formula, case, functional, remark, Si-H distance in the transition state (breaking bond) [Å], magnitude of the transition state's imaginary frequency (rigid slab) [cm-1], net Bader charge on the adsorbate in the transition state [e], zero-point correction to the forward barrier [eV]
H transfer to the surface (SiH3CH3* → SiH2CH3* + H*) on the Si-terminated Mo3Si(110) slab with a preadsorbed Br layer of 7.4 atoms nm⁻², in-plane cell area 1.35 nm², rev-vdW-DF2, "the layer rearranges into a higher form than its reference, and a lower one may exist", 2.35, 526, -0.27, -0.05
the reaction SiH3Cl* → SiH2Cl* + H* on Si-terminated tetragonal MoSi2(112) precovered with 3.6 (Cp) per nm², 1.65 nm² cell, rev-vdW-DF2, "the layer rearranges into a higher form than its reference, and a lower one may exist; the search may have missed a lower arrangement of the layer", 1.82, 173, -0.51, -0.07
the reaction SiH3N(CH3)2* → SiH2N(CH3)2* + H* on Si-terminated IrSi(011) (axes b < a < c) precovered with 3.8 N(CH3)2 per nm², 1.57 nm² cell, rev-vdW-DF2, "the layer rearranges into a higher form than its reference, and a lower one may exist", 1.55, 80, -0.06, -0.07